Within MACE-MPA-0+D3(BJ) (machine-learned potential), Ba3SiO5 [P-43m, No. 215] is found to have a lowest q = 0 optical phonon frequency ν_opt (minus sign if imaginary) of 30.28 cm⁻¹.

Sc2GeSnO6 [R3, No. 146] was studied in GGA-PBEsol, where its Θ_D (elastic) equals 459.5 K.

YAcRb2Te4 [P2/m, No. 10] was studied in GGA-PBEsol, where its average volume per atom equals 39.1 Å3/atom.

PtNO2F6 [Cmmm, No. 65] was studied in HSE06+D3(BJ) (remark: doubtful: it relaxed to a cell whose proportions differ from the given one's by over 8%; without LO-TO splitting), where its top zone-centre optical mode equals 2520 cm⁻¹.

Co4NiPd3Si4 [I-42m] (on the lattice of Pt4NiPd3Si4) was studied in GGA-PBEsol (remark: without LO-TO splitting), where its top zone-centre optical mode equals 377 cm⁻¹.

wolframite WNiO4 (under biaxial strain of -1.5% in the (100) plane) was studied in vdW-DF2 (remark: not the ground state), where its net magnetization equals 0.33 μB per atom.

NiHfC [P-62m, No. 189] was studied in GGA-PBEsol (remark: doubtful: the average over energy may be far from the value at the Fermi level itself, and can even change the other way), where its density of states within about 0.2 eV of the Fermi energy equals 0.325 states/eV per atom.

Al2CuAg [I4/mmm, No. 139] (in the AgCuZn2 lattice) was studied in HISS, where its calculated VBM–CBM gap equals 0.00 eV.

CsHO [Cmc2_1, No. 36] was studied in r²SCAN, where its average volume per atom equals 18.5 Å3/atom.

ZnCd2C3N6 [C2/m] (+1% biaxial strain in the (010) plane) was studied in r2SCAN+D3(BJ)-ATM, where its lowest q = 0 optical phonon frequency ν_opt (minus sign if imaginary) equals 84.96 cm⁻¹, its relative permittivity ε_r (electronic contribution, averaged over directions) equals 4.271 and its mean long-wavelength refractive index equals 2.067.

Within r²SCAN, SrMgZnGa2 [I-4m2] (at 1 GPa) is found to have an average volume per atom of 21.5 Å3/atom.

Within PET-OMat-S (machine-learned potential), Pd6ZrSc [P4/mmm, No. 123] is found to have a formation energy per atom of -0.86 eV per atom.

B3N2P [Imm2, No. 44] was studied in r2SCANh, where its calculated minimum vertical band gap equals 1.439 eV.

AlGa3N4 [I-42m, No. 121] (under biaxial strain of +1.2% in the (001) plane) was studied in r²SCAN, where its energy relative to the unstrained structure equals 2.603 meV/atom and its mean biaxial stress (tension positive) equals 3.185 GPa.

AlScYN3 [P3m1, No. 156] (+1.6% [1-100] uniaxial strain) was studied in r²SCAN, where its average transverse strain equals -0.412 %.

ScGeSbSe4 [R3m] was studied in HSE, where its calculated minimum vertical band gap equals 0.463 eV.

MgRb2C2O6 [R-3m, No. 166] was studied in r²SCAN, where its density equals 3.639 g/cm^3, its mean nearest-neighbour (NN) spacing equals 1.647 angstrom, its lattice parameter a equals 5.229 angstrom, its c-axis length equals 18.22 angstrom and its ⟨d⟩ from the Rb site to its 6 NNs equals 2.827 angstrom.

AlBN2 [Cm, No. 8] (under biaxial strain of +1% in the (100) plane) was studied in DFT-LDA, where its calculated minimum vertical band gap equals 3.276 eV.

Within r²SCAN, Ga5P3Sb2 [R3m, No. 160] (+1.6% [11-20] uniaxial strain, lateral dimensions fixed) (remark: without LO-TO splitting) is found to have a top zone-centre optical mode of 360 cm⁻¹.

BiAgF4 [P4/mmm, No. 123] was studied in DFT-LDA, where its formation energy per atom equals -2.06 eV per atom.

Within optB88-vdW+U, GaZnAgTe3 [P1, No. 1] (remark: doubtful: the gap is so narrow that the bands may be crossed or inverted) is found to have a calculated VBM–CBM gap of 0.02 eV.

GaLaF6 [R-3, No. 148] was studied in GGA-PBEsol, where its formation energy per atom equals -3.36 eV per atom.

Within r2SCAN+D3(BJ)-ATM, HfLaSbO6 [P312, No. 149] is found to have a static dielectric constant of 16.5.

Within SG4, InGaPSb [R3m] is found to have a density of states within about 0.2 eV of the Fermi energy of 0.081 states/eV per atom.

AgCuY2Sr2Se6 [Amm2, No. 38] was studied in HSE, where its calculated minimum vertical band gap equals 2.277 eV.

SnW [P6/mmm, No. 191] (in the VSn lattice) was studied in WC, where its calculated VBM–CBM gap equals 0.00 eV.

Ga2ZnSiN4 [Pmm2, No. 25] was studied in GGA-PBEsol, where its average volume per atom equals 10.9 Å3/atom.

Nb3TaC2As2 [P3m1, No. 156] (in the TaNb3C2P2 lattice) was studied in WC, where its density of states within about 0.2 eV of the Fermi energy equals 0.309 states/eV per atom.

RuMoV2 [P4/mmm, No. 123] was studied in HSE12s, where its calculated VBM–CBM gap equals 0.00 eV.

beta-HgCu2I4 [I-42m, No. 121] (-3% [001] uniaxial strain) was studied in MACE-MPA-0+D3(BJ) (machine-learned potential) (remark: without LO-TO splitting), where its top zone-centre optical mode equals 135 cm⁻¹.

Au3Si [I4/mcm, No. 140] was studied in HSE, where its density of states within about 0.2 eV of the Fermi energy equals 0.355 states/eV per atom.

Within WC, AlGaN2 [P-4m2, No. 115] (at 10 GPa) is found to have a calculated minimum vertical band gap of 2.970 eV.